We ran r²SCAN on a neutral Mg-site vacancy ($\mathrm{V_{Mg}}$) (next to 12 Mg) in hexagonal Mg$_{14}$SiSb [P-6m2] (32-atom supercell, elemental reference states) and found that its energy of formation is 1.03 eV.

We ran r²SCAN-L on a Zn-for-Si substitution ($\mathrm{Zn_{Si}}$) in tetragonal HfCu$_{2}$Si$_{2}$ [I4/mmm] (1 in every 10 substituted) and found that its density of states N(E) averaged over approximately E$_{F}$ ± 0.4 eV is 0.214 states/eV per atom.

When the (001) surface of Rb2Te5 [C2/m] (15.3 Å film) is calculated with r²SCAN, the calculated VBM–CBM gap is 0.55 eV.

We ran GGA-PBEsol on tetragonal MoCo$_{2}$Al [P4/mmm] and found that its density of states N(E) averaged over approximately E$_{F}$ ± 0.2 eV is 0.513 states/eV per atom, its average Fermi velocity is 3.698 10⁵ m/s, its G$_{H}$ is 138.7 GPa, its Young's modulus E in the Hill approximation is 347.9 GPa, its elastic modulus C$_{11}$ is 433.3 GPa and its elastic modulus C$_{12}$ is 116.2 GPa.

We ran GGA-PBEsol on S substituting for P in RhP3 [Im-3] (1 in 24) and found that its density of states N(E) averaged over approximately E$_{F}$ ± 0.4 eV is 0.256 states/eV per atom.

When the (11-20) surface of rhombohedral Sr$_{2}$SbBr [R-3m] (9.5 Å slab) is calculated with r²SCAN, the conduction band minimum below the vacuum level is 2.56 eV.

We ran GGA-PBEsol on a Nb-for-Zr substitution ($\mathrm{Nb_{Zr}}$) in trigonal Hf$_{3}$ZrC$_{2}$S$_{2}$ [P3m1] (1 in every 4 substituted) and found that its density of states N(E) averaged over approximately E$_{F}$ ± 0.4 eV is 0.247 states/eV per atom.

When a Ni-for-Co substitution ($\mathrm{Ni_{Co}}$) in ThCr2Si2-type LaCo$_{2}$P$_{2}$ [I4/mmm] (doped with 10% nickel) is calculated with GGA-PBEsol (remark: doubtful: the average over energy may be far from the value at the Fermi level itself, and can even change the other way), the spin polarization around the Fermi energy is 10.60 %.

We ran HSE on monoclinic Bi$_{5}$As$_{3}$Se$_{12}$ [Pm] and found that its average distance from Bi to its 7 nearest neighbors is 3.121 angstrom and its average distance from As to its 7 nearest neighbors is 3.058 angstrom.

When the (100) surface of Hf2Zn2Ga [Cmmm] (10.5 Å film) is calculated with optB88-vdW, the density of states N(E) averaged over approximately E$_{F}$ ± 0.2 eV is 0.801 states/eV per atom.

When a neutral interstitial Cu atom ($\mathrm{Cu_{i}}$) in triclinic Si$_{2}$GeSn [P1] (32-atom supercell) is calculated with r²SCAN, the greatest distance moved by any host atom is 0.132 angstrom.

We ran DFT-LDA on a 2D sheet of monoclinic Zr$_{2}$TiS$_{6}$ [C2/m] (number of layers: 2) and found that its IP is 6.38 eV.

We ran HSE on the (1 1 0) surface of monoclinic BaScCuTe$_{3}$ [P2$_{1}$/m] (7.6 Å slab) and found that its IP is 4.56 eV.

We ran r²SCAN on monoclinic Ni$_{4}$Au$_{2}$CuAgPb$_{8}$ [C2/m] and found that its density of states N(E) averaged over approximately E$_{F}$ ± 0.4 eV is 0.543 states/eV per atom and its alloy formation enthalpy from the P2/m parent compounds Ni$_{2}$AuAgPb$_{4}$ and Ni$_{2}$AuCuPb$_{4}$ is 2.458 meV atom⁻¹.

When a Bi-for-Sn substitution ($\mathrm{Bi_{Sn}}$) in hexagonal ZrRhSn [P-62c] (1 in every 12 substituted) is calculated with HSE, the density of states N(E) averaged over approximately E$_{F}$ ± 0.4 eV is 0.266 states/eV per atom.

When a Pb-for-In substitution ($\mathrm{Pb_{In}}$) (site 2 of 2) in trigonal La$_{9}$In$_{3}$N$_{2}$ [P-3m1] (1 in every 6 substituted) is calculated with HSE (remark: doubtful: it includes the strain energy of another functional's geometry), the ΔE$_{sub}$ is -0.29 eV.

We ran r²SCAN on a Zr-for-Hf substitution ($\mathrm{Zr_{Hf}}$) (9-fold site) in orthorhombic Hf$_{3}$Ni$_{2}$Ge$_{3}$ [Cmcm] (doped with 16.7% zirconium) and found that its lattice parameter a is 3.896 angstrom, its b-axis lattice constant is 9.937 angstrom, its c-axis lattice parameter is 13.19 angstrom, its average distance from the impurity site to the 9 nearest atoms is 2.887 angstrom and its relative change in mean atomic volume is 0.527 %.

When a 2D sheet of rhombohedral NiPSe$_{3}$ [R-3] (layer number N = 1) is calculated with TM (remark: not the ground state), the maximum atom-resolved spin moment is 1.301 Bohr magnetons.

When a Cd-for-Ag substitution ($\mathrm{Cd_{Ag}}$) in tetragonal MgAg$_{2}$SnS$_{4}$ [P-42m] (1 in every 8 substituted) is calculated with HSE, the ΔE$_{sub}$ is 0.04 eV.

When monoclinic Sc$_{5}$HfN$_{6}$ [C2/m] is calculated with r²SCAN, the average volume per atom is 11.4 Å^3/atom.

When the (1 1 0) surface of monoclinic BaCuSn [C2/m] (8.3 Å slab) is calculated with HSE, the density of states N(E) averaged over approximately E$_{F}$ ± 0.2 eV is 0.320 states/eV per atom.

When the (1 0 1) surface of tetragonal Co$_{2}$CuAl$_{3}$ [P4/mmm] (13.4 Å slab) is calculated with HSE (remark: doubtful: the cells may be in different spin or electronic states, so their differences needn't come from the stated change), the density of states N(E) averaged over approximately E$_{F}$ ± 0.2 eV is 0.274 states/eV per atom.

When a neutral N-site vacancy ($\mathrm{V_{N}}$) (site 3 of 3) in orthorhombic Mg$_{2}$MnGaN$_{4}$ [Pmn2$_{1}$] (32-atom supercell) is calculated with OFR2, the net magnetic moment of the simulation cell (spin only) is 9 Bohr magnetons and the maximum atom-resolved spin moment is 2.436 Bohr magnetons.

We ran HISS on the (0 1 0) surface of monoclinic InAl$_{3}$As$_{3}$Sb [Cm] (10.4 Å slab) and found that its calculated smallest direct gap is 1.897 eV.

We ran GW (G0W0@PBEsol) on a S-for-O substitution ($\mathrm{S_{O}}$) in rhombohedral SrZnC$_{2}$O$_{6}$ [R-3] (doped with 16.7% sulfur) and found that its calculated largest E$_{g}$ near the Fermi energy is 5.298 eV and its calculated occupied-unoccupied gap is 5.298 eV.

We ran r²SCAN+rVV10 on Ir substituting for Cd in zinc-blende CdS [F-43m] (1 in 16) and found that its net magnetic moment of the simulation cell (spin only) is 3 Bohr magnetons and its maximum atom-resolved spin moment is 1.563 Bohr magnetons.

We ran r²SCAN on the (0 1 0) surface of orthorhombic CuZn$_{3}$Ga [Cmcm] (17.2 Å slab) and found that its density of states N(E) averaged over approximately E$_{F}$ ± 0.2 eV is 0.257 states/eV per atom.

When an As-for-Ge substitution ($\mathrm{As_{Ge}}$) (site 1 of 2) in hexagonal Ni$_{2}$Ge [P-62m] (1 in every 9 substituted) is calculated with SCAN+rVV10, the density of states N(E) averaged over approximately E$_{F}$ ± 0.4 eV is 0.353 states/eV per atom.

When the (10-11) surface of Cr2Rh2C [R-3m] (7.0 Å film) is calculated with GGA-PBEsol, the surface formation energy is 2.66 J m⁻².

When a neutral Zn-site vacancy ($\mathrm{V_{Zn}}$) (next to 4 Au, 4 Ca and 3 Zn) in triclinic Ca$_{3}$Au$_{4}$Zn$_{7}$ [P-1] (28-atom supercell) is calculated with HSE, the density of states N(E) averaged over approximately E$_{F}$ ± 0.4 eV is 0.346 states/eV per atom.

When cubic Li$_{8}$Be$_{4}$SnGe$_{3}$ [P-43m] is calculated with HSEsol, the calculated VBM–CBM gap is 0.45 eV.

When a neutral vanadium-site vacancy ($\mathrm{v_{V}}$) in tetragonal AgVF$_{6}$ [P4$_{2}$/mcm] (32-atom supercell, elemental reference states) is calculated with r²SCAN+D3(BJ) (remark: doubtful: it includes the strain energy of another functional's geometry), the energy of formation is 17.07 eV.